BeMoO₄ (beryllium molybdate) (I-4) | r2SCAN | mass density: 2.44 g/cm³ | formation energy ΔE_cp relative to the most competing phases: 13 meV atom⁻¹ | cohesive energy: 5.82 eV per atom
Al1 Mn3 (I4/mmm) | r2SCAN | mass density: 5.94 g/cm³ | formation energy ΔE_cp relative to the most competing phases: -24 meV atom⁻¹ | cohesive energy: 3.51 eV per atom | total DOS at the Fermi energy: 0.54 per eV per atom
Ge2 Li9 (C2/m) | r2SCAN | magnetic moment per atom: 0.09 μB/atom
Al3 Ir1 (P6₃/mmc) | r2SCAN | ΔH_f: -0.74 eV per atom
cadmium chromium selenide spinel | r2SCAN | highest magnetic moment on any atom: 2.96 μB
Ag2 Fe1 Ge1 Se4 (I-42m) | r2SCAN | ΔH_f: -0.26 eV per atom; vs lab value: Ag2 Fe1 Ge1 Se4 (phase not stated): formation enthalpy = -221.1 kJ/mol (298 K, second of two phase regions, EMF of galvanic cells)
Rb3Ag(CN)2 (P-3m1) | r2SCAN | magnetic moment per atom: 0.00 μB/atom
Cl6 Mn1 Ni1 Tl2 (P4/mmm) | PBE+U | magnetic moment per atom: 0.00 μB/atom